DFT results

At the DFT-HSE06 level, a (010) slab of SrBiO2Cl [P21/m] (8.4 Å film) shows an electron affinity of 1.83 eV. According to DFT-r2SCAN, a (11-20) slab of MgBeZn2Te4 [P3m1] (8.5 Å film) has an electron affinity of 2.88 eV. At the DFT (LDA) level, a neutral S vacancy (site 4 of 4) in a sheet of Hf3PtS8 (36-atom cell) (remark: doubtful) shows an electron affinity of 5.17 eV. According to DFT-HSE06, a (100) slab of RbNaSe [P4/nmm] (9.6 Å film) has an electron affinity of 1.57 eV. According to DFT-r2SCAN, a (010) slab of AgGaSTe [Cc] (4.2 Å film) has an electron affinity of 3.43 eV. According to DFT-r2SCAN, substitutional sulfur on the selenium site (S(Se)) (3-fold site) in a sheet of Bi2Se2Te (7.14% S) (remark: doubtful) has an electron affinity of 4.47 eV. At the rev-vdW-DF2 level, a two-dimensional crystal of TiSnS3Se [Pm] (1 layer) (remark: doubtful) shows an electron affinity of 5.84 eV. According to HSE06+D3(BJ), a two-dimensional crystal of ordered Hf0.8Zr0.2Se1.6Te0.4 [Cm] (1 layer) (remark: doubtful: this k-mesh is coarse for a metal) has an electron affinity of 4.84 eV.